Computed values

an isolated Mo adatom at the B-type step (triangular microfacet) on Os(0001) was studied in transition-state theory on RPBE with r2SCAN+rVV10's prefactor (remark: the same calculation in r2SCAN+rVV10 missed its lab check on barriers), where its step-down hop rate per path at 25 °C equals 13 s⁻¹, its step-down hop rate per path at 100 °C equals 2600 s⁻¹, its step-down hop rate per path at 250 °C equals 1.1e+06 s⁻¹ and its step-down hop rate per path at 400 °C equals 3.1e+07 s⁻¹.
The N_{O} defect in α-gallium oxide (BTE-RTA, T = 300 K, n_def = 1 × 10^20 cm^-3, charge q = +5, N relaxed into a vacancy–N_i-like complex, phonon–electron scattering omitted) was studied in PBEsol (partly with r2SCAN force constants) + T-matrix and Boltzmann transport (remark: the same calculation in r2SCAN missed its lab check on dopants that give free carriers; the defect's scattering is probably a little low), where its phonon frequency at 50% cumulative lattice thermal conductivity equals 1.9 THz and its cutoff phonon mean free path for 50% accumulation of κ_lat equals 50 nm.
Within r2SCAN with HSE06 band edges + a polaron self-interaction correction, the Be_{Mg} defect in ordered Mg₀.₅Zn₀.₅O (space group Pmc2₁, no. 26) (alloy with ordered site occupancies) (remark: the host's gap may be too narrow) is found to have a charge-state transition level (+1/0) referenced to the VBM of 0.38 eV and a charge-state transition level (+1/0) under the CBM of 3.48 eV.
Within RPBE on r2SCAN geometries, the Cr_{Si} defect in rhodium silicide (space group Pnma, no. 62) (Δμ_i ≤ 0 and vacancy E_f ≥ 0 as the only bounds on the rich limits, no limits from other compounds) (remark: not checked against measurements) is found to have a dissolution energy of Cr from bulk Cr (Rh-rich) of 1.18 eV and a dissolution energy of Cr from bulk Cr (Si-rich) of 2.76 eV.
Within r2SCAN molecular dynamics, a recoil event initiated on the aluminum sublattice of aluminum arsenide (space group F4̄3m, no. 216) (144-atom simulation box at 0 K, 4 bonded As neighbours, knock-on along [-1 -0.72 0.65] at 11° to the direction towards one of them, As atom 2.4 Å forward along the recoil axis and 0.5 Å off it) is found to have a maximum PKA displacement at a recoil energy of 20.6 eV of 4.79 Å, a maximum PKA displacement at a recoil energy of 22.6 eV of 2.90 Å and a maximum PKA displacement at a recoil energy of 24.8 eV of 3.00 Å.
A suspended 1.33 nm diameter [110]-oriented nanowire of titanium trialuminide (space group I4/mmm, no. 139) (D0₂₂ structure, 48 atoms per repeat, Al₃₆Ti₁₂) was studied in DFT-r2SCAN (remark: magnetic here, unlike the bulk, perhaps spuriously), where its maximum atomic magnetic moment equals 1.40 μ_B, its minimum local magnetic moment (negative if antiparallel to the largest) equals -0.19 μ_B and its net magnetic moment per 48-atom cell (sum of atomic moments) equals 5.45 μ_B.
Within PBEsol ΔSCF on r2SCAN+rVV10 geometries, a C atom (bonded to 3 F and C; one of 2 alike) of intact adsorbed hexafluoroacetylacetone (enol) on hydroxylated (0001) surface of wurtzite ZnO with 5.6 bridging OH groups per nm² (at a coverage of 0.92/nm²) (remark: its lab check passed, but had no case like this; the slab has an unscreened polarization field; the slab's own field lowers the top's lines by roughly 0.2 eV against the substrate's; a bond of the surface opens) is found to have a binding energy E_b of the carbon 1s level with respect to the vacuum level of the surface without adsorbates (calibrated to one measured line) of 294.99 eV.
V_Ga + 2 H near the Al₂SiO₅/GaN(0001) interface (3.5 Å into the GaN from its (0001) gallium-face interface with Al₂SiO₅ (interface 1)) was studied in HISS (remark: one site in one model; shallow levels aren't counted; includes a wider rearrangement of the stack), where its q(E_F = E_VBM), GaN equals 5 e and its q(E_F = E_CBM), GaN equals -1 e.
Within DFT-r2SCAN, the Znᵢ defect in dimolybdenum carbide (space group Pbcn, no. 60) (remark: not checked against measurements) is found to have a dissolution energy of Zn, referenced to bulk Zn of 4.36 eV.
An In atom (bonded to 5 O; 3.11 Å from the defect) at interstitial H (charge -1; as a hydroxyl; nearest metals Ga at 2.5 Å, In at 2.6 Å, Zn at 2.6 Å, Zn at 3.0 Å and In at 3.1 Å) in amorphous InGaZnO_x (In/Ga/Zn molar ratio 3/2/1) was studied in HSE06 on r2SCAN geometries (remark: such values missed their lab check, which had only other elements; a learned potential made the glass; it may ionize in a larger cell; metals trap two of the electrons, and in HSE06 such forms are almost never as stable as charge +1; includes a lasting rearrangement of the glass), where its ¹¹⁵In quadrupole coupling C_Q (eQV_zz/h) equals -185 MHz.
A surface Al atom (bonded to 4 N, and to Zr of the adsorbate; 1.0 Å below the adsorbate-free surface's top heavy atom) beside reacted ZrCp(NMe2)3 (split into C9H17N2Zr (on Al and N) and C2H6N (on Al)) on bare AlN(10-10) (coverage 0.59 per nm²) was studied in r2SCAN+rVV10 (remark: other products may be lower), where its smallest bond length d(Al–N) equals 1.82 Å, its largest bond length d(Al–N) equals 1.92 Å and its d(Al–Zr_ads) equals 2.70 Å.
An O atom (bonded to 2 Ga and 1 Zn; 3.95 Å from the defect) at interstitial H (charge +1; as a hydroxyl; nearest metals Zn at 2.3 Å, Zn at 2.3 Å, Zn at 2.4 Å, Zn at 2.6 Å and Zn at 2.9 Å) in amorphous GaZnO_x (Ga/Zn = 1/5) was studied in DFT-r2SCAN (remark: such values missed their lab check; a learned potential made the glass), where its ¹⁷O quadrupole coupling constant (C_Q) equals 5.97 MHz and its η (EFG) equals 0.61.